## Ni2CoRu3Fe (Amm2, No. 38)
DFT (PBEsol) results
remark: doubtful: the cell and its end members may not have kept one structure
alloy formation enthalpy from the Fmm2 parent compounds Fe4CoNi2 and Ru4CoNi2: 7.828 meV atom⁻¹